First-principles data

* Hf-Zr-Pd-Zn compound HfZrPdZn (P4mm): r2SCAN average QTAIM atomic volume of Hf 15.0 Å3, average QTAIM atomic volume of Zr 16.4 Å3, average QTAIM atomic volume of Pd 22.6 Å3, average QTAIM atomic volume of Zn 19.1 Å3